Relaxed structures from a DFT study of Au on Ge's site in Ge4Se3S (P-1)

They can include metastable forms and reference structures, such as a clean host or a free molecule. Learned potentials proposed many of the starting structures, and made any amorphous part.

A periodic cell (AuGe31S8Se24, atomic moments summing to 0.7 μB), relaxed in r2SCAN+rVV10:
64
Lattice="-11.7588 0.0165 -0.0215 3.5389 -2.9523 -10.8487 -3.7098 -11.5476 0.0072" pbc="T T T"
Ge -11.757 -13.451 -9.506
Ge -5.917 -13.447 -9.504
Ge -9.317 -10.571 -9.453
Ge -1.099 -7.68 -9.519
Ge -6.981 -7.649 -9.519
Ge -3.437 -10.595 -9.411
Ge -4.547 -4.797 -9.437
Ge 1.347 -4.82 -9.447
Se -8.418 -13.814 -9.199
Se -2.509 -13.83 -9.214
Se -5.964 -10.923 -9.196
Se -0.077 -10.924 -9.205
Se -3.595 -8.057 -9.216
Se -9.475 -8.039 -9.235
Se -1.176 -5.151 -9.223
Se -7.056 -5.13 -9.186
S -8.885 -10.912 -7.078
S -4.092 -5.166 -7.057
S -9.998 -5.139 -7.082
S -2.988 -10.961 -7.049
Se -6.542 -7.994 -7.016
Se -0.661 -8.02 -7.015
Se -7.655 -2.195 -6.995
Se -1.746 -2.238 -7.008
Ge -8.836 -13.325 -6.697
Ge -12.35 -10.557 -6.735
Ge -6.504 -10.536 -6.715
Ge -9.912 -7.552 -6.725
Ge -4.024 -7.577 -6.714
Ge -1.707 -4.785 -6.728
Ge -7.623 -4.739 -6.681
Ge 0.784 -1.843 -6.72
Ge -4.356 -9.756 -4.132
Ge -10.199 -9.667 -4.122
Ge -2.07 -6.96 -4.132
Ge -7.911 -6.922 -4.078
Ge 0.374 -4.032 -4.127
Ge -5.414 -3.95 -4.127
Ge -3.045 -1.151 -4.104
Se -9.931 -12.139 -3.882
S -9.028 -3.896 -3.875
Se -4.224 -12.29 -3.841
S -1.987 -9.359 -3.784
S -7.823 -9.327 -3.768
Se -11.332 -6.542 -3.831
Se -5.398 -6.496 -3.826
S -3.03 -3.571 -3.788
Au -8.45 -1.627 -3.753
Se -5.965 -3.593 -1.654
Se -10.795 -9.367 -1.623
Se -4.868 -9.353 -1.641
Se -8.331 -6.541 -1.567
Se -2.477 -6.461 -1.633
Se -11.838 -3.56 -1.637
Se -3.443 -0.717 -1.597
Se -9.491 -0.603 -1.614
Ge -8.515 -4.007 -1.49
Ge -13.314 -9.674 -1.442
Ge -7.369 -9.717 -1.392
Ge -2.595 -3.918 -1.41
Ge -5.96 -1.048 -1.375
Ge -10.855 -6.856 -1.318
Ge -4.969 -6.824 -1.316
Ge -0.173 -1.046 -1.346

A periodic cell (AuGe31S8Se24, atomic moments summing to 0.7 μB), relaxed in r2SCAN+rVV10 with forces of up to 0.13 eV/Å left:
64
Lattice="-11.7588 0.0165 -0.0215 3.5389 -2.9523 -10.8487 -3.7098 -11.5476 0.0072" pbc="T T T"
Ge -11.762 -13.449 -9.513
Ge -5.922 -13.441 -9.518
Ge -9.315 -10.566 -9.464
Ge -1.098 -7.674 -9.536
Ge -6.978 -7.645 -9.54
Ge -4.558 -4.787 -9.458
Ge 1.337 -4.812 -9.462
Ge -3.441 -10.586 -9.43
Se -9.473 -8.03 -9.256
Se -8.422 -13.804 -9.212
Se -2.518 -13.825 -9.235
Se -5.967 -10.917 -9.211
Se -0.076 -10.919 -9.224
Se -3.594 -8.048 -9.23
Se -7.067 -5.128 -9.206
Se -1.186 -5.146 -9.236
S -2.991 -10.956 -7.067
S -8.891 -10.903 -7.086
S -4.093 -5.157 -7.077
S -9.993 -5.137 -7.1
Se -6.55 -7.986 -7.032
Se -0.663 -8.021 -7.034
Se -7.661 -2.189 -7.005
Se -1.747 -2.228 -7.022
Ge -12.351 -10.557 -6.752
Ge -8.845 -13.32 -6.709
Ge -6.51 -10.526 -6.73
Ge -9.912 -7.55 -6.746
Ge -4.032 -7.566 -6.732
Ge -1.708 -4.775 -6.74
Ge -7.617 -4.73 -6.698
Ge 0.785 -1.839 -6.74
Ge -10.203 -9.7 -4.153
Ge -2.063 -6.954 -4.156
Ge 0.413 -4.039 -4.162
Ge -4.368 -9.749 -4.144
Ge -7.912 -6.933 -4.1
Ge -5.423 -3.949 -4.142
Ge -3.064 -1.147 -4.125
Se -4.24 -12.284 -3.858
Se -9.968 -12.178 -3.915
Se -11.32 -6.55 -3.852
Se -5.396 -6.499 -3.851
S -8.991 -3.893 -3.905
S -1.995 -9.356 -3.806
S -7.824 -9.343 -3.797
S -3.037 -3.565 -3.816
Au -8.537 -1.587 -3.646
Se -4.879 -9.353 -1.655
Se -2.474 -6.451 -1.658
Se -11.826 -3.554 -1.669
Se -5.956 -3.603 -1.664
Se -10.803 -9.388 -1.649
Se -8.324 -6.557 -1.589
Se -3.46 -0.721 -1.616
Se -9.541 -0.554 -1.564
Ge -13.336 -9.622 -1.46
Ge -8.504 -4.016 -1.522
Ge -7.387 -9.718 -1.422
Ge -2.583 -3.912 -1.442
Ge -5.978 -1.057 -1.411
Ge -0.222 -1.043 -1.362
Ge -10.846 -6.879 -1.342
Ge -4.968 -6.817 -1.34

A periodic cell (AuGe31S8Se24, charge -1), relaxed in r2SCAN+rVV10 with forces of up to 0.10 eV/Å left:
64
Lattice="-11.7588 0.0165 -0.0215 3.5389 -2.9523 -10.8487 -3.7098 -11.5476 0.0072" pbc="T T T"
Ge -11.759 -13.439 -9.524
Ge -5.917 -13.418 -9.507
Ge -9.33 -10.538 -9.461
Ge -1.12 -7.653 -9.523
Ge -7.013 -7.607 -9.532
Ge 1.317 -4.798 -9.46
Ge -4.615 -4.726 -9.505
Ge -3.436 -10.568 -9.414
Se -8.422 -13.754 -9.181
Se -2.515 -13.814 -9.215
Se -5.959 -10.895 -9.193
Se -0.083 -10.907 -9.205
Se -9.498 -8.007 -9.218
Se -3.61 -8.036 -9.218
Se -7.113 -5.091 -9.171
Se -1.208 -5.128 -9.229
S -8.881 -10.878 -7.078
S -2.986 -10.942 -7.05
S -10.029 -5.11 -7.085
S -4.115 -5.127 -7.092
Se -6.555 -7.963 -7.024
Se -0.683 -8 -7.016
Se -7.661 -2.162 -7.02
Se -1.739 -2.217 -7.008
Ge -8.845 -13.288 -6.67
Ge -12.348 -10.536 -6.732
Ge -6.505 -10.498 -6.707
Ge -9.939 -7.516 -6.707
Ge -4.044 -7.523 -6.715
Ge -1.735 -4.764 -6.731
Ge -7.653 -4.7 -6.664
Ge 0.794 -1.827 -6.713
Ge -4.349 -9.764 -4.119
Ge -10.236 -9.656 -4.104
Ge -2.099 -6.98 -4.094
Ge -7.94 -6.905 -4.1
Ge 0.33 -4.001 -4.09
Ge -5.45 -3.914 -4.129
Ge -3.029 -1.132 -4.135
Se -9.961 -12.129 -3.94
S -9.069 -3.887 -3.912
Se -4.211 -12.282 -3.795
S -7.848 -9.308 -3.784
Se -11.37 -6.522 -3.816
Se -5.423 -6.466 -3.848
S -3.062 -3.561 -3.789
S -1.996 -9.372 -3.736
Au -8.477 -1.621 -3.726
Se -6.012 -3.561 -1.669
Se -10.792 -9.358 -1.61
Se -4.904 -9.32 -1.641
Se -8.355 -6.516 -1.587
Se -2.515 -6.43 -1.607
Se -11.888 -3.556 -1.608
Se -3.488 -0.695 -1.626
Ge -8.571 -3.967 -1.545
Se -9.509 -0.597 -1.49
Ge -13.327 -9.674 -1.351
Ge -7.403 -9.699 -1.416
Ge -2.649 -3.892 -1.409
Ge -6.011 -1.002 -1.447
Ge -10.871 -6.847 -1.311
Ge -5.008 -6.793 -1.337
Ge -0.189 -1.021 -1.26

A periodic cell (AuGe31S8Se24, charge -2, atomic moments summing to 0.6 μB), relaxed in r2SCAN+rVV10 with forces of up to 0.12 eV/Å left:
64
Lattice="-11.7588 0.0165 -0.0215 3.5389 -2.9523 -10.8487 -3.7098 -11.5476 0.0072" pbc="T T T"
Ge -11.769 -13.388 -9.56
Ge -5.773 -13.508 -9.471
Ge -6.959 -7.765 -9.539
Ge -4.513 -4.862 -9.501
Ge -9.391 -10.631 -9.378
Ge -3.366 -10.609 -9.352
Ge -1.035 -7.637 -9.434
Ge 1.36 -4.718 -9.394
Se -8.313 -13.869 -9.294
Se -7.036 -5.24 -9.285
Se -5.9 -10.96 -9.238
Se -9.456 -8.089 -9.195
Se -3.542 -8.056 -9.212
Se -1.167 -5.081 -9.211
Se -2.443 -13.777 -8.971
Se -0.082 -10.971 -8.874
Se -7.418 -2.401 -7.155
S -8.765 -11.031 -7.058
S -9.891 -5.159 -7.066
S -4.083 -5.183 -7.099
Se -6.51 -8.076 -7.035
Se -1.838 -2.224 -6.97
S -3.107 -10.824 -6.936
Se -0.669 -7.87 -6.949
Ge -7.48 -4.879 -6.784
Ge -4.905 -1.916 -6.799
Ge -6.398 -10.625 -6.747
Ge -9.933 -7.554 -6.696
Ge -4.005 -7.586 -6.734
Ge -1.702 -4.753 -6.707
Ge -2.904 -13.167 -6.321
Ge -12.562 -10.587 -6.228
Au -12.585 -12.782 -4.922
Ge -11.243 -4.005 -4.167
Ge -6.904 -12.646 -4.084
Ge -10.16 -9.826 -4.126
Ge -4.388 -9.724 -4.104
Ge -7.936 -6.916 -4.097
Ge -2.05 -6.937 -4.147
Ge -5.497 -3.913 -4.098
Se -10.068 -12.298 -3.865
S -8.923 -3.722 -3.885
Se -4.34 -12.246 -3.798
S -7.805 -9.338 -3.758
S -1.999 -9.33 -3.794
Se -11.295 -6.545 -3.831
Se -5.42 -6.469 -3.809
S -3.113 -3.528 -3.766
Se -9.427 -0.684 -1.79
Se -10.737 -9.414 -1.651
Se -11.837 -3.584 -1.684
Se -4.859 -9.339 -1.589
Se -8.365 -6.483 -1.597
Se -2.492 -6.433 -1.625
Se -6.013 -3.569 -1.63
Se -3.525 -0.669 -1.574
Ge -8.56 -3.9 -1.546
Ge -13.258 -9.81 -1.383
Ge -7.382 -9.69 -1.378
Ge -2.598 -3.894 -1.416
Ge -6.085 -1.018 -1.39
Ge -10.854 -6.894 -1.324
Ge -4.976 -6.805 -1.312
Ge -0.066 -1.057 -1.299

A periodic cell (AuGe31S8Se24, charge -2, atomic moments summing to 0.6 μB), relaxed in r2SCAN+rVV10:
64
Lattice="-11.7588 0.0165 -0.0215 3.5389 -2.9523 -10.8487 -3.7098 -11.5476 0.0072" pbc="T T T"
Ge -11.759 -13.353 -9.574
Ge -6.963 -7.736 -9.556
Ge -5.762 -13.486 -9.493
Ge -1.031 -7.609 -9.456
Ge -4.487 -4.837 -9.508
Ge -9.387 -10.59 -9.396
Ge -3.354 -10.573 -9.363
Ge 1.373 -4.675 -9.425
Se -8.305 -13.843 -9.329
Se -5.889 -10.934 -9.264
Se -7.012 -5.208 -9.302
Se -9.463 -8.051 -9.208
Se -3.544 -8.014 -9.242
Se -1.152 -5.055 -9.222
Se -2.438 -13.739 -9.003
Se -0.071 -10.935 -8.893
Se -7.429 -2.352 -7.159
S -8.761 -11.006 -7.076
Se -6.496 -8.036 -7.055
S -4.072 -5.151 -7.109
S -9.898 -5.117 -7.085
Se -0.668 -7.827 -6.966
Se -1.831 -2.178 -6.987
S -3.116 -10.796 -6.943
Ge -6.393 -10.592 -6.778
Ge -3.99 -7.563 -6.757
Ge -7.484 -4.834 -6.802
Ge -4.906 -1.891 -6.833
Ge -9.927 -7.509 -6.705
Ge -1.694 -4.716 -6.726
Ge -2.902 -13.143 -6.344
Ge -12.569 -10.544 -6.231
Au -12.595 -12.719 -4.859
Ge -10.145 -9.793 -4.155
Ge -2.044 -6.886 -4.171
Ge -11.215 -3.98 -4.196
Ge -6.919 -12.612 -4.106
Ge -4.394 -9.689 -4.126
Ge -7.942 -6.889 -4.113
Ge -5.483 -3.886 -4.108
Se -10.043 -12.265 -3.88
Se -11.285 -6.515 -3.85
S -8.891 -3.703 -3.905
Se -4.362 -12.217 -3.835
S -7.793 -9.316 -3.772
S -1.996 -9.283 -3.825
Se -5.426 -6.447 -3.827
S -3.098 -3.49 -3.793
Se -9.435 -0.65 -1.91
Se -10.737 -9.383 -1.688
Se -11.824 -3.544 -1.721
Se -4.855 -9.297 -1.616
Se -8.352 -6.453 -1.614
Se -2.474 -6.4 -1.644
Ge -8.546 -3.867 -1.559
Se -5.998 -3.544 -1.638
Se -3.528 -0.637 -1.595
Ge -13.254 -9.785 -1.424
Ge -7.374 -9.656 -1.389
Ge -2.586 -3.862 -1.441
Ge -6.08 -0.989 -1.398
Ge -10.844 -6.864 -1.34
Ge -4.963 -6.769 -1.335
Ge -0.065 -1.019 -1.343

A periodic cell (AuGe31S8Se24, charge -1), relaxed in r2SCAN+rVV10 with forces of up to 0.10 eV/Å left:
64
Lattice="-11.7588 0.0165 -0.0215 3.5389 -2.9523 -10.8487 -3.7098 -11.5476 0.0072" pbc="T T T"
Ge -11.802 -13.392 -9.564
Ge -5.835 -13.471 -9.471
Ge -6.966 -7.697 -9.517
Ge -1.07 -7.687 -9.453
Ge -9.354 -10.609 -9.386
Ge -3.439 -10.569 -9.394
Ge -4.478 -4.845 -9.382
Ge 1.384 -4.776 -9.404
Se -8.358 -13.851 -9.203
Se -5.958 -10.939 -9.185
Se -9.464 -8.075 -9.186
Se -3.583 -8.029 -9.181
Se -7.012 -5.166 -9.224
Se -1.131 -5.147 -9.169
Se -2.484 -13.815 -9.04
Se -0.091 -10.931 -8.998
S -8.826 -10.966 -7.026
S -3.081 -10.864 -6.993
Se -6.519 -8.005 -7.008
S -9.927 -5.19 -7.043
S -4.057 -5.165 -7.012
Se -7.529 -2.312 -7.042
Se -1.781 -2.221 -6.959
Se -0.673 -7.955 -6.937
Ge -6.449 -10.552 -6.691
Ge -9.905 -7.594 -6.666
Ge -4.006 -7.579 -6.673
Ge -7.544 -4.861 -6.702
Ge -1.665 -4.756 -6.669
Ge -4.985 -1.826 -6.699
Ge -2.953 -13.242 -6.468
Ge -0.734 -10.536 -6.464
Au -12.471 -12.812 -4.98
Ge -11.175 -4.076 -4.191
Ge -10.087 -9.85 -4.133
Ge -4.442 -9.666 -4.051
Ge -2.071 -6.86 -4.072
Ge -7.014 -12.606 -4.037
Ge -7.947 -6.916 -4.027
Ge -5.501 -3.909 -4.046
Se -4.428 -12.2 -3.87
S -8.841 -3.911 -3.862
Se -9.932 -12.324 -3.816
S -2.034 -9.254 -3.807
Se -11.306 -6.589 -3.801
Se -5.433 -6.471 -3.782
S -3.125 -3.49 -3.756
S -7.749 -9.371 -3.715
Se -9.367 -0.755 -2.442
Se -10.742 -9.45 -1.672
Se -11.824 -3.562 -1.735
Ge -13.242 -9.943 -1.585
Se -2.484 -6.412 -1.579
Se -5.991 -3.604 -1.575
Se -4.856 -9.311 -1.531
Se -8.353 -6.54 -1.524
Ge -8.547 -3.943 -1.516
Ge 0.038 -1.05 -1.527
Se -3.498 -0.681 -1.512
Ge -2.588 -3.852 -1.418
Ge -7.376 -9.688 -1.331
Ge -10.856 -6.937 -1.293
Ge -4.984 -6.774 -1.287
Ge -6.056 -1.052 -1.329

A periodic cell (AuGe31S8Se24, atomic moments summing to 0.7 μB), relaxed in r2SCAN+rVV10:
64
Lattice="-11.7588 0.0165 -0.0215 3.5389 -2.9523 -10.8487 -3.7098 -11.5476 0.0072" pbc="T T T"
Ge -11.816 -13.381 -9.548
Ge -6.961 -7.687 -9.512
Ge -1.072 -7.703 -9.45
Ge -5.826 -13.475 -9.444
Ge -9.355 -10.61 -9.399
Ge -3.443 -10.581 -9.395
Ge -4.464 -4.851 -9.366
Ge 1.383 -4.79 -9.395
Se -8.341 -13.861 -9.189
Se -5.964 -10.944 -9.189
Se -9.465 -8.073 -9.197
Se -3.586 -8.041 -9.179
Se -6.995 -5.159 -9.201
Se -1.129 -5.161 -9.159
Se -2.488 -13.818 -9.017
Se -0.103 -10.925 -9.001
S -8.847 -10.954 -7.04
S -3.096 -10.871 -6.99
Se -6.529 -8.008 -7.008
S -9.924 -5.2 -7.047
S -4.044 -5.169 -7.003
Se -7.538 -2.3 -7.03
Se -0.676 -7.99 -6.928
Se -1.748 -2.227 -6.929
Ge -6.466 -10.552 -6.703
Ge -9.898 -7.61 -6.682
Ge -4.01 -7.586 -6.677
Ge -7.545 -4.865 -6.683
Ge -1.65 -4.785 -6.66
Ge -5.003 -1.812 -6.694
Ge -2.958 -13.24 -6.483
Ge -0.746 -10.545 -6.483
Au -8.713 -1.332 -4.887
Ge -10.121 -9.813 -4.151
Ge -11.2 -4.056 -4.19
Ge -4.448 -9.659 -4.057
Ge -7.934 -6.915 -4.052
Ge -2.072 -6.853 -4.078
Ge -5.466 -3.927 -4.056
Ge -3.243 -1.087 -4.023
Se -9.931 -12.305 -3.876
Se -4.405 -12.215 -3.876
S -8.858 -3.871 -3.883
S -2.043 -9.256 -3.819
Se -11.299 -6.566 -3.818
Se -5.416 -6.482 -3.786
S -7.785 -9.36 -3.737
S -3.087 -3.512 -3.747
Se -9.358 -0.73 -2.39
Se -10.761 -9.419 -1.679
Se -11.808 -3.567 -1.717
Ge -13.251 -9.889 -1.59
Se -8.356 -6.51 -1.554
Se -2.485 -6.43 -1.581
Se -5.98 -3.587 -1.587
Se -4.88 -9.327 -1.536
Ge -8.536 -3.924 -1.521
Ge 0.037 -1.06 -1.523
Se -3.519 -0.678 -1.514
Ge -7.404 -9.681 -1.353
Ge -2.577 -3.873 -1.398
Ge -6.081 -1.043 -1.367
Ge -10.862 -6.898 -1.312
Ge -4.99 -6.785 -1.288

A periodic cell (AuGe31S8Se24, charge +1), relaxed in r2SCAN+rVV10:
64
Lattice="-11.7588 0.0165 -0.0215 3.5389 -2.9523 -10.8487 -3.7098 -11.5476 0.0072" pbc="T T T"
Ge -11.791 -13.408 -9.517
Ge -5.951 -13.407 -9.515
Ge -9.341 -10.545 -9.463
Ge -1.12 -7.651 -9.526
Ge -6.994 -7.61 -9.53
Ge -3.473 -10.556 -9.43
Ge -4.548 -4.778 -9.427
Ge 1.332 -4.796 -9.444
Se -9.488 -8.006 -9.268
Se -8.449 -13.794 -9.226
Se -2.529 -13.798 -9.234
Se -6.002 -10.884 -9.211
Se -0.105 -10.894 -9.219
Se -3.618 -8.019 -9.217
Se -7.06 -5.09 -9.215
Se -1.191 -5.119 -9.226
S -8.912 -10.881 -7.092
S -3.013 -10.929 -7.065
S -9.991 -5.123 -7.089
S -4.103 -5.124 -7.053
Se -6.579 -7.956 -7.026
Se -0.68 -7.99 -7.023
Se -7.676 -2.175 -6.965
Se -1.784 -2.198 -7.021
Ge -9.925 -7.539 -6.754
Ge -2.966 -13.351 -6.739
Ge -8.849 -13.296 -6.713
Ge -6.531 -10.5 -6.728
Ge -0.619 -10.54 -6.726
Ge -4.058 -7.542 -6.716
Ge -7.617 -4.733 -6.695
Ge -1.716 -4.743 -6.728
Ge -4.362 -9.709 -4.153
Ge -10.159 -9.633 -4.151
Ge -2.068 -6.911 -4.151
Ge 0.384 -4.016 -4.16
Ge -7.892 -6.898 -4.08
Ge -5.387 -3.943 -4.147
Ge -3.055 -1.129 -4.082
Se -4.238 -12.263 -3.892
Se -9.873 -12.1 -3.874
Se -11.323 -6.518 -3.854
S -9.02 -3.883 -3.875
Au -8.355 -1.64 -3.935
S -7.8 -9.3 -3.769
S -1.981 -9.316 -3.837
Se -5.384 -6.486 -3.822
S -3.005 -3.546 -3.795
Se -9.412 -0.624 -1.8
Se -5.949 -3.572 -1.662
Se -11.824 -3.538 -1.66
Se -4.846 -9.351 -1.644
Se -10.791 -9.336 -1.646
Se -8.332 -6.516 -1.567
Se -2.456 -6.458 -1.642
Se -3.39 -0.706 -1.571
Ge -13.28 -9.7 -1.53
Ge -8.498 -3.989 -1.477
Ge -7.345 -9.705 -1.379
Ge -2.58 -3.908 -1.406
Ge -0.095 -1.037 -1.435
Ge -10.856 -6.823 -1.336
Ge -4.948 -6.816 -1.304
Ge -5.92 -1.043 -1.344

A periodic cell (AuGe31S8Se24, charge -1), relaxed in r2SCAN+rVV10:
64
Lattice="-11.7588 0.0165 -0.0215 3.5389 -2.9523 -10.8487 -3.7098 -11.5476 0.0072" pbc="T T T"
Ge -11.75 -13.435 -9.561
Ge -5.902 -13.42 -9.529
Ge -9.325 -10.539 -9.48
Ge -1.105 -7.652 -9.547
Ge -6.993 -7.62 -9.549
Ge 1.327 -4.792 -9.48
Ge -4.594 -4.73 -9.521
Ge -3.434 -10.563 -9.439
Se -8.404 -13.756 -9.203
Se -2.502 -13.81 -9.232
Se -5.957 -10.899 -9.212
Se -0.077 -10.907 -9.222
Se -9.481 -8.006 -9.236
Se -3.598 -8.03 -9.239
Se -7.095 -5.101 -9.195
Se -1.197 -5.129 -9.246
S -8.873 -10.884 -7.097
S -2.982 -10.938 -7.073
S -10.011 -5.11 -7.107
S -4.099 -5.129 -7.111
Se -7.649 -2.163 -7.056
Se -6.549 -7.964 -7.039
Se -0.676 -7.996 -7.037
Se -1.729 -2.214 -7.025
Ge -2.91 -13.37 -6.721
Ge -8.834 -13.294 -6.696
Ge -12.348 -10.531 -6.747
Ge -6.497 -10.502 -6.726
Ge -9.93 -7.516 -6.729
Ge -4.035 -7.527 -6.734
Ge -1.719 -4.76 -6.747
Ge -7.633 -4.7 -6.695
Ge -3.013 -1.136 -4.161
Ge -4.335 -9.763 -4.138
Ge -10.226 -9.641 -4.116
Ge -2.099 -6.974 -4.112
Ge -7.929 -6.905 -4.115
Ge 0.322 -3.998 -4.102
Ge -5.438 -3.918 -4.148
Se -9.937 -12.109 -3.943
Se -5.413 -6.471 -3.862
S -9.08 -3.905 -3.914
Se -4.199 -12.282 -3.815
S -1.986 -9.363 -3.755
S -7.837 -9.306 -3.8
Se -11.369 -6.519 -3.837
S -3.049 -3.564 -3.809
Au -8.4 -1.68 -3.841
Se -4.894 -9.324 -1.659
Se -6.003 -3.558 -1.688
Se -10.787 -9.35 -1.625
Se -8.349 -6.515 -1.601
Se -2.504 -6.436 -1.621
Se -11.882 -3.55 -1.623
Se -3.466 -0.696 -1.646
Ge -8.561 -3.971 -1.548
Ge -5.989 -1 -1.452
Se -9.478 -0.613 -1.545
Ge -13.317 -9.699 -1.369
Ge -7.392 -9.704 -1.43
Ge -4.996 -6.795 -1.351
Ge -2.64 -3.893 -1.428
Ge -10.868 -6.84 -1.332
Ge -0.151 -1.011 -1.277

A periodic cell (AuGe31S8Se24, charge -1), relaxed in r2SCAN+rVV10 with forces of up to 0.11 eV/Å left:
64
Lattice="-11.7588 0.0165 -0.0215 3.5389 -2.9523 -10.8487 -3.7098 -11.5476 0.0072" pbc="T T T"
Ge -11.815 -13.342 -9.55
Ge -5.847 -13.444 -9.484
Ge -6.964 -7.659 -9.536
Ge -1.061 -7.66 -9.473
Ge -9.38 -10.572 -9.411
Ge -3.435 -10.565 -9.402
Ge -4.492 -4.823 -9.419
Ge 1.381 -4.745 -9.418
Se -7.025 -5.125 -9.256
Se -8.374 -13.83 -9.232
Se -5.962 -10.909 -9.213
Se -9.461 -8.037 -9.202
Se -3.571 -8.021 -9.203
Se -1.133 -5.116 -9.197
Se -2.5 -13.783 -9.055
Se -0.111 -10.885 -8.995
S -8.832 -10.937 -7.056
S -9.914 -5.156 -7.063
S -3.094 -10.832 -6.999
Se -6.53 -8.002 -7.028
S -4.049 -5.142 -7.047
Se -7.537 -2.28 -7.044
Se -1.785 -2.208 -6.971
Se -0.682 -7.929 -6.95
Ge -8.707 -13.339 -6.715
Ge -6.449 -10.544 -6.717
Ge -9.909 -7.562 -6.681
Ge -4.016 -7.554 -6.708
Ge -7.535 -4.83 -6.721
Ge -1.662 -4.743 -6.688
Ge -2.969 -13.216 -6.481
Ge -0.752 -10.498 -6.434
Au -12.49 -12.777 -4.996
Ge -11.192 -4.033 -4.207
Ge -7.001 -12.602 -4.066
Ge -10.09 -9.825 -4.143
Ge -4.446 -9.656 -4.086
Ge -7.948 -6.883 -4.051
Ge -2.072 -6.855 -4.107
Ge -5.51 -3.893 -4.075
Se -4.416 -12.181 -3.876
S -8.865 -3.879 -3.881
Se -9.935 -12.294 -3.835
S -2.037 -9.248 -3.828
Se -11.315 -6.551 -3.826
Se -5.431 -6.446 -3.8
S -3.13 -3.491 -3.78
S -7.756 -9.329 -3.738
Se -9.371 -0.722 -2.42
Se -10.744 -9.424 -1.682
Se -11.823 -3.554 -1.738
Ge -13.242 -9.897 -1.593
Se -4.851 -9.304 -1.561
Se -2.49 -6.394 -1.613
Se -5.995 -3.575 -1.601
Se -8.367 -6.517 -1.548
Ge -8.549 -3.923 -1.542
Ge 0.027 -1.039 -1.522
Se -3.487 -0.667 -1.537
Ge -7.371 -9.677 -1.362
Ge -2.591 -3.836 -1.442
Ge -6.05 -1.025 -1.353
Ge -10.868 -6.911 -1.322
Ge -4.984 -6.768 -1.306

A periodic cell (AuGe31S8Se24, atomic moments summing to 0.7 μB), relaxed in r2SCAN+rVV10 with forces of up to 0.17 eV/Å left:
64
Lattice="-11.7588 0.0165 -0.0215 3.5389 -2.9523 -10.8487 -3.7098 -11.5476 0.0072" pbc="T T T"
Ge -11.747 -13.431 -9.505
Ge -5.897 -13.419 -9.52
Ge -9.323 -10.55 -9.454
Ge -1.085 -7.662 -9.54
Ge -6.964 -7.625 -9.543
Ge -4.563 -4.762 -9.461
Ge 1.335 -4.786 -9.455
Ge -3.441 -10.567 -9.432
Se -9.454 -8.012 -9.251
Se -8.394 -13.78 -9.194
Se -2.494 -13.798 -9.209
Se -5.971 -10.895 -9.214
Se -0.083 -10.912 -9.204
Se -3.582 -8.028 -9.233
Se -7.069 -5.111 -9.205
Se -1.187 -5.14 -9.234
S -8.866 -10.887 -7.083
S -2.979 -10.925 -7.069
S -9.979 -5.124 -7.101
S -4.076 -5.133 -7.082
Se -6.548 -7.976 -7.035
Se -0.66 -7.997 -7.029
Se -7.66 -2.173 -6.995
Se -1.746 -2.218 -7.015
Ge -2.929 -13.352 -6.714
Ge -8.837 -13.305 -6.694
Ge -12.346 -10.527 -6.733
Ge -6.484 -10.513 -6.723
Ge -9.91 -7.536 -6.742
Ge -4.028 -7.542 -6.737
Ge -1.694 -4.757 -6.734
Ge -7.602 -4.718 -6.69
Ge -10.197 -9.696 -4.16
Ge -2.047 -6.933 -4.168
Ge 0.426 -4.018 -4.16
Ge -4.352 -9.727 -4.144
Ge -7.9 -6.926 -4.109
Ge -5.42 -3.927 -4.148
Ge -3.067 -1.124 -4.131
Se -4.234 -12.264 -3.856
Se -9.989 -12.165 -3.916
Se -11.31 -6.53 -3.856
Se -5.385 -6.476 -3.851
S -8.984 -3.863 -3.919
S -7.817 -9.33 -3.797
S -1.979 -9.335 -3.805
S -3.033 -3.542 -3.829
Au -8.612 -1.523 -3.695
Se -4.863 -9.338 -1.651
Se -2.466 -6.424 -1.669
Se -5.96 -3.577 -1.676
Se -11.815 -3.53 -1.668
Se -10.791 -9.362 -1.649
Se -8.324 -6.528 -1.597
Se -3.459 -0.695 -1.621
Se -9.535 -0.52 -1.559
Ge -13.324 -9.589 -1.459
Ge -8.505 -3.988 -1.541
Ge -2.577 -3.885 -1.451
Ge -7.377 -9.698 -1.423
Ge -5.976 -1.032 -1.418
Ge -0.213 -1.018 -1.36
Ge -10.84 -6.85 -1.345
Ge -4.957 -6.798 -1.341
